Calculated properties

When the reaction Ru(CO)3(dmbd·H)* + H2 → Ru(CO)2(dmbd·H)(H2)* + CO on amorphous WO3 with 4.1 OH per nm² (a model of tungsten's native oxide), carrying the product of O-H* + Ru(dmbd)(CO)3 → O-Ru(CO)3(dmbd·H)* (1.46 nm² supercell, gas pressure 10 Pa) is calculated with transition-state theory on HSE06-D3(BJ)//r2SCAN+rVV10 (remark: not checked against measurements; one patch of a glass that a learned potential made; the ligand could probably leave far faster unaided; the saddle may be that of another motion; with estimated vibrations), the log10 of the net rate per site in s⁻¹ at 150 °C, ignoring competing reactions is -9.0, the log10 of the net rate per site in s⁻¹ at 250 °C, ignoring competing reactions is -6.1, the log10 of the net rate per site in s⁻¹ at 350 °C, ignoring competing reactions is -4.1 and the log10 of the net rate per site in s⁻¹ at 450 °C, ignoring competing reactions is -2.6. We ran optB88-vdW//r2SCAN+rVV10 on the reaction N-H* + Ir(MeCp)(chd) → N-Ir(chd)* + MeCpH (Ir(MeCp)(chd) = (1,3-cyclohexadiene)(methylcyclopentadienyl)iridium) on a-Si3N4 slab terminated by NH2 (4.3 nm⁻²) and NH (4.3 nm⁻²) (in-plane cell area 1.16 nm²) (remark: not checked against measurements; includes a surface proton's move; its edge-sharing tetrahedra may be unusually reactive; one patch of a glass that a learned potential made; the slab has a lower form) and found that its reaction energy before product desorption, relative to the separated reactants is -0.01 eV, its reaction energy including product desorption, relative to the separated reactants is 0.56 eV and its energy required to desorb the gaseous product is 0.57 eV. We ran r2SCAN+rVV10 on MoO2Cl2 adsorbed on a full inhibitor layer of (dimethylamino)trimethylsilane (bound by SiMe3(NMe2) → SiC3H9* + C2H6N*; 1.1 per nm²), less one molecule per cell, on Mo(110) with a (2×1) overlayer of 0.5 ML O in threefold hollow sites (in-plane cell area 1.82 nm²) (remark: not checked against measurements) and found that its molecular adsorption energy (negative if bound) is -2.59 eV. When Mo(CO)6 adsorbed on a full inhibitor layer of butanethiol (bound by BuSH → C4H9S* + ½ H2; 5.6 per nm²) on clean TiN(100) (1.78 nm² supercell, gas pressure 10 Pa) is calculated with transition-state theory on rev-vdW-DF2//r2SCAN+rVV10 (remark: not checked against measurements; its electronic state is in doubt; the reference layer relaxed to a lower form; with estimated vibrations), the log10 θeq of the intact molecule at 250 °C, neglecting reactions is -11.0. When the reaction [C6H5FN]* + HfCl4 → Cl* + [C6H5FN]HfCl3 at a full inhibitor layer of FC6H4NH2 (bound by FC6H4NH2 + OH* → C6H5NF* + H2O; 3.3 per nm²) on amorphous HfO2 with 6.7 OH per nm² (1.19 nm² cell, gas at 10 Pa) is calculated with transition-state theory on r2SCAN+rVV10 (remark: not checked against measurements; from a constrained structure, not a true saddle; in the adsorbed product the ligand only bridges to the surface; one patch of a glass that a learned potential made; the constraint may raise the top; with estimated vibrations), the log10 of the net rate per site in s⁻¹ at 150 °C, ignoring competing reactions is 0.1, the log10 of the net rate per site in s⁻¹ at 250 °C, ignoring competing reactions is -0.1 and the log10 of the net rate per site in s⁻¹ at 350 °C, ignoring competing reactions is -0.3. We ran rev-vdW-DF2//r2SCAN+rVV10 on the reaction HfCp(OMe)3 → Hf(C5H5)(OMe)2* + OMe* (HfCp(OMe)3 = (cyclopentadienyl)trimethoxohafnium) at a full inhibitor layer of butanethiol (bound by BuSH → C4H9S* + ½ H2; 6.1 per nm²), less one molecule per cell, on clean tungsten (110) surface (in-plane cell area 1.48 nm²) (remark: not checked against measurements; from a constrained structure, not a true saddle; the inhibitors move aside, over an unknown barrier; the reference layer relaxed to a lower form) and found that its transition-state energy relative to the separated reactants is 3.49 eV, its activation energy Ea referenced to the adsorbed state is 4.13 eV and its TS energy on the inhibited surface relative to that on the uninhibited surface, each at its best site is 6.26 eV. When the reaction CoCp2 → C10H9Co* + H* (by C-H scission; CoCp2 = bis(cyclopentadienyl)cobalt) at a full inhibitor layer of (dimethylamino)trimethylsilane (bound by SiMe3(NMe2) → SiC5H14N* + ½ H2; 1.9 per nm²) on clean ruthenium (0001) surface (1.57 nm² supercell, gas pressure 10 Pa) is calculated with transition-state theory on r2SCAN+rVV10 (remark: not checked against measurements; an unconfirmed saddle; assumes that the H is carried off; the inhibitors move aside, over an unknown barrier; with estimated vibrations), the log10 of the net rate per site in s⁻¹ at 150 °C, ignoring competing reactions is 0.5, the log10 of the net rate per site in s⁻¹ at 250 °C, ignoring competing reactions is 0.2 and the log10 of the net rate per site in s⁻¹ at 350 °C, ignoring competing reactions is 0.1. We ran optB88-vdW//r2SCAN+rVV10 on the reaction O-H* + Ru(tmm)(CO)3 → O-Ru(CO)3(tmm·H)* (Ru(tmm)(CO)3 = tricarbonyl(trimethylenemethane)ruthenium) at a full inhibitor layer of ethanol (bound by EtOH + OH* → C2H5O* + H2O; 3.4 per nm²) on amorphous MoO3, OH coverage 4.1 nm⁻² (native MoOx model) (in-plane cell area 1.46 nm²) (remark: not checked against measurements; from a constrained structure, not a true saddle; one patch of a glass that a learned potential made) and found that its transition-state energy relative to the separated reactants is -0.14 eV, its activation energy Ea referenced to the adsorbed state is 0.81 eV and its TS energy on the inhibited surface relative to that on the uninhibited surface, each at its best site is -0.14 eV. We ran r2SCAN+rVV10 on the reaction O-H* + Ru(EtCp)2 → O-Ru(EtCp)* + EtCpH (Ru(EtCp)2 = bis(ethylcyclopentadienyl)ruthenium) at a full inhibitor layer of (tert-butyl)(dimethylamino)dimethylsilane (bound by SiMe2(tBu)(NMe2) + H* → SiC6H15* + C2H7N; 2.1 per nm²), less one molecule per cell, on a-SiO2 with a surface OH coverage of 4.1 per nm² (in-plane cell area 1.45 nm²) (remark: an unconfirmed saddle; one patch of a glass that a learned potential made; the slab has a lower form) and found that its Bader charge on the reacting O atom in the transition state is -1.57 e, its Bader charge on the reacting H atom in the transition state is 0.10 e, its Bader charge on the reacting Ru atom in the transition state is 0.78 e and its Bader charge on the reacting C atom in the transition state is -0.05 e. We ran r2SCAN+rVV10 on H2 adsorbed on amorphous Ta2O5 (4.7 OH per nm²) after chemisorption of (ethylcyclopentadienyl)(pyrrolyl)ruthenium as O-Ru(EtCp)* at O-H* sites with release of pyrrole (in-plane cell area 1.27 nm²) (remark: one patch of a glass that a learned potential made; the slab has a lower form) and found that its shortest distance from the molecule's H to the surface's Ru is 1.74 angstrom, its maximum H–H bond elongation in the adsorbed molecule relative to the free molecule is 15 % and its net QTAIM (Bader) charge of the adsorbed species is -0.01 e. When the reaction MoCl5 → MoCl4* + Cl* at a full inhibitor layer of butanethiol (bound by BuSH → C4H9S* + ½ H2; 5.9 per nm²) on clean copper (100) surface (1.01 nm² supercell, gas pressure 10 Pa) is calculated with transition-state theory on optB88-vdW//r2SCAN+rVV10 (remark: not checked against measurements; an unconfirmed saddle; each molecule is taken to wait as the bound ion; the adsorbed precursor is ionized, so this holds only at about one per cell; with estimated vibrations), the log10 of the surface reaction rate constant relative to the adsorbed state, k in s⁻¹, T = 400 °C is -2.8. When H2 adsorbed on disordered RuO2 layer on Ru(0001), with 3.8 OH per nm² (a model of ruthenium's native oxide), carrying the product of O-H* + RuO4 → O-RuO3(OH)* (1.57 nm² cell) is calculated with r2SCAN+rVV10 (remark: one patch of a glass that a learned potential made; the reference surface relaxed to a lower form), the shortest distance from the molecule's H to the surface's Ru is 1.97 angstrom, the maximum H–H bond elongation in the adsorbed molecule relative to the free molecule is 6 % and the net QTAIM (Bader) charge of the adsorbed species is 0.07 e. When tris(acetylacetonato)ruthenium adsorbed on bare Co(0001) (1.47 nm² cell) is calculated with transition-state theory on r2SCAN+rVV10 (remark: crowded by its periodic images; the adsorbed molecule has a nearly broken bond), the Arrhenius activation energy of molecular desorption at 250 °C is 2.86 eV, the log10 of the frequency factor for molecular desorption in s⁻¹ at 250 °C is 22.0, the decadic logarithm of the molecular desorption rate constant in s⁻¹ at 150 °C is -12.1, the decadic logarithm of the molecular desorption rate constant in s⁻¹ at 250 °C is -5.5, the decadic logarithm of the molecular desorption rate constant in s⁻¹ at 350 °C is -1.2 and the decadic logarithm of the molecular desorption rate constant in s⁻¹ at 450 °C is 2.0. When the reaction MoCl5 → MoCl4* + Cl* at a full inhibitor layer of (dimethylamino)dimethyl(3,3,3-trifluoropropyl)silane (bound by SiMe2(C2H4CF3)(NMe2) + H* → SiC5H10F3* + C2H7N; 1.8 per nm²) on a-Al2O3 with a surface OH coverage of 7.2 per nm² (in-plane cell area 1.11 nm²) is calculated with HSE06-D3(BJ)//r2SCAN+rVV10 (remark: not checked against measurements; an unconfirmed saddle; one patch of a glass that a learned potential made; other bonds change too; the slab has a lower form), the transition-state energy relative to the separated reactants is 0.03 eV and the TS energy on the inhibited surface relative to that on the uninhibited surface, each at its best site is 1.99 eV. When H2O adsorbed on a full inhibitor layer of butanethiol (bound by BuSH + OH* → C4H9S* + H2O; 5.7 per nm²) on wurtzite CoO(0001) with 5.7 bridging OH per nm² (a model of cobalt's native oxide) (1.40 nm² cell) is calculated with r2SCAN+rVV10 (remark: this method missed its lab check on layers' densities and losses; includes a rearrangement of the surface), the molecular adsorption energy (negative if bound) is -0.20 eV. When the reaction C4H9S* → C4H8 + SH* at a full inhibitor layer of butanethiol (bound by BuSH + OH* → C4H9S* + H2O; 5.5 per nm²) on hydroxylated wurtzite ZnO(0001), with 5.6 bridging OH per nm² (1.44 nm² cell) is calculated with transition-state theory on ωB97M-V//r2SCAN+rVV10 (remark: r2SCAN+rVV10 missed its lab check on layers' densities and losses; the polar slab has an unscreened field), the log10 of the net rate per site in s⁻¹ at 150 °C, ignoring competing reactions is -20.3, the log10 of the net rate per site in s⁻¹ at 250 °C, ignoring competing reactions is -13.7, the log10 of the net rate per site in s⁻¹ at 350 °C, ignoring competing reactions is -9.2 and the log10 of the net rate per site in s⁻¹ at 450 °C, ignoring competing reactions is -6.0.